Simulation summary

At the PBEsol level, AuCu3Sn4 (space group C2/m) (-2.25% biaxial strain in the (001) plane) (remark: doubtful) shows a ⟨σ_∥⟩ (tension positive) of -3.942 GPa. According to PBEsol, orthorhombic Sc2TiNbAg4 (space group Pmm2) has an E_f of 0.01 eV/atom. According to PBEsol, monoclinic ordered Zr0.5Ti0.5Ge (space group P2/m) has an E_f of -0.61 eV/atom. According to PBE, trigonal CSi3 (space group P3m1) has a mean atomic volume of 14.9 Å3/atom.